1. anti-bixbyite Ca₃N₂, at a temperature of 600 K: r2SCAN thermal diffusivity of the lattice 1.7 mm²/s
2. Li₄OsH₆ (R3̄c, no. 167), at a temperature of 300 K: r2SCAN thermal diffusivity of the lattice 1.5 mm²/s, heat-capacity-weighted anharmonic phonon linewidth as a percentage of frequency 4.2
3. K₂Mg(H₂P₂O₇)₂·2H₂O (P1̄, no. 2), at a temperature of 300 K: r2SCAN thermal diffusivity of the lattice 0.68 mm²/s, heat-capacity-weighted anharmonic phonon linewidth as a percentage of frequency 4.0
4. KNa2BO3 (Pmmn), at 300 K: r2SCAN thermal diffusivity of the lattice 1.1 mm²/s, heat-capacity-weighted anharmonic phonon linewidth as a percentage of frequency 3.8